DFT results

compound & space group & case & theory & remark & result \\
\hline
CuCaSb & P6$_3$/mmc, hexagonal & using the CaCuAs cell parameters & HSE06 & - & density of states within about 0.2 eV of the Fermi level 0.145 states/eV per atom \\
Re$_3$S$_3$Se$_2$Te & P3m1, trigonal & - & HSE06+D3(BJ) & - & density of states within about 0.2 eV of the Fermi level 0.435 states/eV per atom; spin polarisation near the Fermi level 82.95 %; largest spin moment on one atom 0.889 μB \\
CuRh & P4/mmm, tetragonal & - & r2SCAN+SOC & - & density of states within about 0.2 eV of the Fermi level 1.024 states/eV per atom; largest spin moment on one atom 0.840 μB; largest orbital moment on one atom, in size 0.064 μB \\
InCu$_2$ & Cmcm, orthorhombic & +1% biaxial strain parallel to (001) & r2SCAN+D3(BJ)-ATM & - & density of states within about 0.2 eV of the Fermi level 0.266 states/eV per atom; energy relative to the unstrained cell 0.892 meV/atom; mean in-plane stress, positive in tension 0.989 GPa \\
rhombohedral LaFeO3 & R-3c & -2% uniaxial strain along [0001] & r2SCAN+rVV10 & doubtful: the average over energy may be far from the value at the Fermi level itself, and can even change the other way & density of states within about 0.2 eV of the Fermi level 0.256 states/eV per atom \\
Rh3Cu2In & P4/mmm & on the lattice of Rh3Zn2In & rev-vdW-DF2 & - & density of states within about 0.2 eV of the Fermi level 1.204 states/eV per atom; spin polarisation near the Fermi level -26.38 %; largest spin moment on one atom 0.693 μB \\
ordered Si$_{0.5}$Sn$_{0.5}$ & R-3m, rhombohedral & - & OFR2 & - & density of states within about 0.2 eV of the Fermi level 0.212 states/eV per atom; mean Fermi velocity 4.443 10⁵ m/s \\
VZnN$_2$ & R-3m, rhombohedral & - & PBEsol & - & density of states within about 0.2 eV of the Fermi level 0.598 states/eV per atom; mean Fermi velocity 2.848 10⁵ m/s; shear modulus (Hill average) 84.82 GPa; Young's modulus (Hill average) 228.7 GPa; elastic constant C11 444.8 GPa; elastic constant C12 149.5 GPa \\
In$_2$Rh & P4/mmm, tetragonal & - & WC & - & density of states within about 0.2 eV of the Fermi level 0.506 states/eV per atom; mean Fermi velocity 6.985 10⁵ m/s \\
D022 VAl3 & I4/mmm & +1.6% uniaxial strain along [100] & r²SCAN & - & density of states within about 0.2 eV of the Fermi level 0.217 states/eV per atom; mean Fermi velocity 2.041 10⁵ m/s; energy relative to the unstrained cell 2.344 meV/atom; uniaxial stress, positive in tension 3.231 GPa \\
PdCa$_4$ & Pm-3m, cubic & - & SCAN+rVV10 & - & density of states within about 0.2 eV of the Fermi level 0.660 states/eV per atom \\
VMo5 & Cmmm & - & OFR2 & - & density of states within about 0.2 eV of the Fermi level 0.530 states/eV per atom \\
Ta2Si3C5 & P3m1 & -2.25% uniaxial strain along [0001] & rSCAN & - & density of states within about 0.2 eV of the Fermi level 0.262 states/eV per atom \\
Ga$_3$Pt$_3$Zr$_2$Hf & Amm2, orthorhombic & - & r2SCAN+rVV10 & - & density of states within about 0.2 eV of the Fermi level 0.221 states/eV per atom \\
NbO & Pm-3m, cubic & biaxially strained by +3% in the (110) plane, cell otherwise fixed & PBEsol & - & density of states within about 0.2 eV of the Fermi level 0.413 states/eV per atom; energy relative to the unstrained cell 39.26 meV/atom; mean in-plane stress, positive in tension 15.99 GPa \\
MgZr2Cu & P4mm & - & HSE12s & - & density of states within about 0.2 eV of the Fermi level 0.370 states/eV per atom; mean Fermi velocity 4.996 10⁵ m/s \\
SnAlPt$_5$ & P4/mmm, tetragonal & - & PBEsol & - & density of states within about 0.2 eV of the Fermi level 0.452 states/eV per atom; shear modulus (Hill average) 78.63 GPa; Young's modulus (Hill average) 209.0 GPa; elastic constant C11 276.0 GPa; elastic constant C12 177.0 GPa; elastic constant C13 161.7 GPa \\
PbInCuTe$_3$Se & P1, triclinic & using the CuInSnTe$_3$Se cell parameters & r²SCAN & - & density of states within about 0.2 eV of the Fermi level 0.176 states/eV per atom \\
Sc$_3$C$_2$ & P-3m1, trigonal & - & optB88-vdW & - & density of states within about 0.2 eV of the Fermi level 0.454 states/eV per atom \\
V$_2$Hf$_2$CN$_3$ & Pmm2, orthorhombic & - & PBEsol & - & density of states within about 0.2 eV of the Fermi level 0.550 states/eV per atom; spin polarisation near the Fermi level 2.86 % \\
Nb$_4$Hf & R-3m, rhombohedral & - & r2SCAN+SOC & - & density of states within about 0.2 eV of the Fermi level 1.350 states/eV per atom \\
Au$_6$PdCd & I4/mmm, tetragonal & - & TM & - & density of states within about 0.2 eV of the Fermi level 0.341 states/eV per atom \\
NiAs-type ScTe & - & - & r²SCAN & - & density of states within about 0.2 eV of the Fermi level 0.771 states/eV per atom \\
SnInAg$_2$Sb$_2$ & R3m, rhombohedral & uniaxial [0001] strain of -2.25% & r²SCAN & - & density of states within about 0.2 eV of the Fermi level 0.352 states/eV per atom; energy relative to the unstrained cell 1.393 meV/atom; uniaxial stress, positive in tension -0.760 GPa \\